Computed values

Calculations on monoclinic Sr$_2$VNbO$_6$ (No. 12) (FM ordering) with v2-sregTM yield a net magnetic moment μ of 0.18 μB/atom. With DFT-PBEsol, we obtain for rhombohedral Pb$_2$Lu$_2$ZnW$_2$O$_{12}$ (No. 148) (in the unit cell of Pb$_2$La$_2$ZnW$_2$O$_{12}$) an average distance from each atom to its closest neighbor of 2.038 angstrom and a mean distance between the lutetium site and the 9 closest atoms of 2.478 angstrom. Calculations on tetragonal Mn$_2$Ni$_2$PdCu (No. 107) with PET-OMat-S (machine-learned potential) yield an E$_{form}$ of -0.06 eV atom⁻¹. With DFT-r2SCAN, we obtain for trigonal Sn$_6$Se$_5$Te (No. 164) an E$_{form}$ of -0.38 eV atom⁻¹. With PBEsol+SOC, we obtain for tetragonal Co$_2$Ag$_3$Al$_3$ (No. 123) (pressure: 2.5 GPa) a computed E$_{gap}$ of 0.00 eV. Calculations on orthorhombic B$_6$NP$_5$ (No. 25) ((001) in-plane biaxial strain of -1.5%) with DFT-r2SCAN yield a computed minimum direct energy gap of 1.218 eV. Calculations on triclinic C$_8$H$_6$O$_4$S$_2$W (No. 2) (pressure: 1 GPa) with rVV10 yield a CBM effective mass of 3.12 mₑ. With BEEF-vdW, we obtain for monoclinic Cu$_2$CdSnSe$_3$Te (No. 8) a computed E$_{gap}$ of 0.00 eV. Calculations on orthorhombic IrCo$_2$RuSi$_4$ (No. 47) with DFT-r2SCAN yield a DOS near E$_F$ (about ±0.2 eV) of 0.370 states/eV per atom. With HSE12s, we obtain for cubic AuGeSb (No. 216) (under uniaxial strain of +2% in the [110] direction) a computed E$_{gap}$ of 0.00 eV. Calculations on orthorhombic V$_3$Co$_4$Ge$_2$Si$_2$ (No. 71) with r²SCAN+rVV10 yield an E$_{form}$ of -0.31 eV atom⁻¹. With DFT-HSE06, we obtain for rhombohedral Be$_3$CdHg$_3$S$_7$ (No. 160) (under uniaxial strain of -0.5% in the [0001] direction) a computed minimum direct energy gap of 1.263 eV. With DFT-r2SCAN, we obtain for orthorhombic MnCo$_2$Al$_2$Ga$_2$ (No. 22) (remark: doubtful: it includes the strain energy of another functional's geometry) an E$_{form}$ of -0.28 eV atom⁻¹. With DFT-PBEsol, we obtain for tetragonal Co$_9$ZnGa$_2$ (No. 123) ((001) in-plane biaxial strain of -3%) a DOS near E$_F$ (about ±0.4 eV) of 1.431 states/eV per atom, a spin polarization near E$_F$ of -70.74 %, a highest spin magnetic moment among all atomic sites of 1.522 μB and an average in-plane stress (tensile positive) of -5.243 GPa. Calculations on rhombohedral MgAlInSiO$_6$ (No. 146) with vdW-DF-cx yield a hole effective mass m$_h$* harmonically averaged over directions of 2.027 mₑ. Calculations on Cd2Ge3O8 (C2/m) with DFT (LDA) yield a volume per atom of 11.1 Å^3/atom.